Simulation summary

| Crystal | Space group | Case | Method | Remark | Result |
|---|---|---|---|---|---|
| orthorhombic Mg₂NiP₂ | No. 63 | - | r2SCAN+rVV10 | - | crystallographic density D_x 3.41 g/cm^3; signed distance to the hull of all other phases (positive above) 154 meV atom⁻¹; cohesive energy (E_coh) 3.69 eV per atom; DOS(E_F) 0.19 per eV per atom |
| tetragonal Mn₂Pt | No. 141 | - | r²SCAN | - | calculated E_g 0.0 eV |
| orthorhombic O₆SnZr₂ | No. 60 | - | r2SCAN+rVV10 | - | formation enthalpy -3.1 eV per atom |
| monoclinic Pd₂V(3 1 2̄) surface | No. 15 | - | r²SCAN | - | electron work function 4.5 eV |
| monoclinic BaBi₂ | No. 11 | - | the learned potential PET-MAD, at its own relaxed structure and not DFT's | - | MLIP-relaxed volume 38.23 Å3/atom; MLIP formation energy (MLIP-relaxed structures) -0.817 eV per atom; ΔE_MLIP vs. competing phases (all phases MLIP-relaxed) -16 meV atom⁻¹ |
| In2TeS5 | P1 | - | HSE | - | calculated minimum direct band gap 2.72 eV |
| monoclinic As₂Te₃ | No. 14 | - | r2SCAN+rVV10 | - | magnetization M 0.0 μB/atom |
| orthorhombic Bi₂Fe₂O₅ | No. 64 | - | r2SCAN+U+rVV10 | - | formation enthalpy -1.4 eV per atom |
| tetragonal C₃Nb₃Sb | No. 123 | - | r²SCAN | - | volume 15 Å3/atom |
| Lu2MgTaO5N | Pc | - | r2SCANh | - | formation enthalpy -3.1 eV per atom |
| orthorhombic GeHgNa₂(1 1 1) surface | No. 63 | - | r2SCAN+rVV10 | perhaps lowered by a distortion | surface energy γ 0.5 J/m² |
| monoclinic FeInMgO₄ | No. 11 | - | r2SCAN+U | - | maximum magnetic moment on an individual atom 3.79 μ_B; spontaneous magnetization 0.00 T; energy of the lowest non-ferromagnetic order relative to the ferromagnetic state -90.9 meV per magnetic atom |
| orthorhombic CaO₆SrTi₂ | No. 63 | - | r²SCAN | - | formation enthalpy -3.4 eV per atom |
| SeO | P3121 | - | r2SCAN+rVV10 | - | crystallographic density D_x 3.65 g/cm^3; signed distance to the hull of all other phases (positive above) 155 meV atom⁻¹; cohesive energy (E_coh) 3.19 eV per atom |
| Cs3RbAu4 | P-3m1 | - | r²SCAN | - | formation enthalpy -0.3 eV per atom |
| hexagonal Ba₂NiO₆Th | No. 194 | - | HSE | - | calculated E_g 3.2 eV |
| Li12MnO7 | R-3m | - | r2SCAN+U | - | bulk modulus 95 GPa |
| monoclinic BiGa₃O₆ | No. 14 | - | r2SCAN+rVV10 | - | crystallographic density D_x 7.79 g/cm^3; signed distance to the hull of all other phases (positive above) 48 meV atom⁻¹; cohesive energy (E_coh) 4.78 eV per atom |
| hexagonal As₄Ga₇GeNi₁₂ | No. 187 | - | r²SCAN | - | magnetization M 0.0 μB/atom |
| trigonal Ga₂S₄Ti | No. 164 | - | r2SCAN+rVV10 | the magnetic order is undecided | maximum magnetic moment on an individual atom 1.09 μ_B; spontaneous magnetization 0.00 T; modulus of the electron spin polarization P(E_F) 0.00 % |
| GaNb4S8 | F-43m | (100) surface | r²SCAN | - | surface energy γ 0.4 J/m² |
| V4MnFe2 | Cmmm | - | r²SCAN | - | volume 13 Å3/atom |
| orthorhombic CGaTi₃ | No. 63 | - | r²SCAN | - | bulk modulus 157 GPa |
| MgBe3O4 | Cc | - | r²SCAN | - | formation enthalpy -2.9 eV per atom |
| triclinic AsAuC | No. 2 | - | r2SCAN+rVV10 | - | formation enthalpy 0.1 eV per atom |
| monoclinic CoMo | No. 11 | - | r²SCAN | the magnetic order is undecided | maximum magnetic moment on an individual atom 1.93 μ_B; spontaneous magnetization 0.78 T; modulus of the electron spin polarization P(E_F) 29 %; energy of the lowest non-ferromagnetic order relative to the ferromagnetic state 0.0 meV per magnetic atom |
| trigonal Bi₃In₃Na₂(0001) surface | No. 156 | - | GGA-PBEsol | - | surface energy γ 0.3 J/m² |
| AlMo2(BO3)3 | C2/c | - | r2SCAN+U | - | formation enthalpy -2.6 eV per atom |
| orthorhombic CoO₂Sr | No. 29 | - | r²SCAN | - | magnetization M 0.0 μB/atom |
| orthorhombic Ni₅P₃Sr | No. 63 | - | r²SCAN | - | volume 13 Å3/atom |
| hexagonal BPt | No. 194 | - | GGA-PBEsol | - | magnetization M 0.0 μB/atom |
| triclinic MgSc₂Se₆Si | No. 2 | - | r2SCAN+rVV10 | - | calculated minimum direct band gap 1.70 eV |